DFT results

Compound, Symmetry, System, Method, CBM depth below vacuum [eV]
AuCsTeSe2, No. 15, "(0 0 1) facet, film thickness 10.9 Å", HSE06, 3.10